Simulation summary

The (121) surface of Mg4In3Al5S16 (P-1) was studied in r2SCAN+rVV10, where its γ_surf equals 0.70 J m⁻². The (11-20) surface of NaGaSiO4 (R3) was studied in r2SCAN, where its γ_surf equals 1.07 J m⁻². Within r2SCAN, the (110) surface of W7Mo (Im-3m) is found to have a γ_surf of 3.47 J m⁻². The (31-3) surface of BaCaPd4Si4 (C2) was studied in r2SCAN, where its γ_surf equals 1.01 J m⁻². Within r2SCAN, a (211)-oriented surface of Ba4Sr4Zn4TaW3O24 (P-43m) is found to have a γ_surf of 1.04 J m⁻². A (11-2)-oriented surface of Sc2TiWN5H (P1) was studied in r2SCAN, where its γ_surf equals 1.18 J m⁻². A (11-20)-oriented surface of Ca26ThC27Se9 (P3m1) was studied in r2SCAN, where its γ_surf equals 0.89 J m⁻². The (211) surface of MgInGaS4 (P4122) was studied in r2SCAN+rVV10, where its γ_surf equals 0.65 J m⁻². Within r2SCAN, a (411)-oriented surface of La4Pd6O19 (I23) is found to have a γ_surf of 1.41 J m⁻². Within r2SCAN, a (110)-oriented surface of Ca2BeN2 (Ibam) is found to have a γ_surf of 1.01 J m⁻². A (114)-oriented surface of Na4Li3Ba8AgTe8F8 (P-42m) was studied in r2SCAN+rVV10, where its γ_surf equals 0.49 J m⁻². Within r2SCAN, a (312)-oriented surface of Hf2Os4SnSi (P4/mmm) is found to have a γ_surf of 2.56 J m⁻². A (110)-oriented surface of RhTa7Nb7ReO40 (Cm) was studied in r2SCAN (remark: may be polar), where its γ_surf equals 0.87 J m⁻². A (112)-oriented surface of Pb15CrS32 (I4) was studied in r2SCAN (remark: may be polar), where its γ_surf equals 0.36 J m⁻². The (001) surface of Y5Ge4Se14 (P1) was studied in r2SCAN+rVV10 (remark: may be polar), where its γ_surf equals 0.56 J m⁻². The (001) surface of ScTi2Ni4Pd5 (P4/mmm) (no spin) was studied in r2SCAN, where its γ_surf equals 2.03 J m⁻². Within PBEsol, the (100) surface of Nb2MoO3 (P4/mmm) is found to have a γ_surf of 1.69 J m⁻². The (001) surface of Zr2Si3 (Pmma) was studied in r2SCAN, where its γ_surf equals 1.81 J m⁻². Within r2SCAN, the (511) surface of La4NiAg (F-43m) (no spin) is found to have a γ_surf of 0.86 J m⁻². A (11-1)-oriented surface of monoclinic Pt3Si was studied in r2SCAN, where its γ_surf equals 1.59 J m⁻². A (10-10)-oriented surface of ScRu3Be2Al6 (P6/mmm) was studied in PBEsol, where its γ_surf equals 2.07 J m⁻². Within r2SCAN, the (2-1-12) surface of Mn4FeGe3 (P-31m) is found to have a γ_surf of 1.27 J m⁻². Within r2SCAN, a (0001)-oriented surface of Mo3ON (P-3m1) (remark: perhaps lowered by a distortion) is found to have a γ_surf of 3.96 J m⁻². Within r2SCAN, a (001)-oriented surface of CsPt3O6 (Cmcm) (remark: may be polar) is found to have a γ_surf of 0.47 J m⁻².